Simulation summary

BaSi2 (barium disilicide) (P6/mmm), (11-20) face, 8.2 Å film
functional: DFT (PBEsol)
remark: doubtful
density of electronic states g(E) within roughly 0.2 eV on either side of the Fermi level: 0.393 states/eV per atom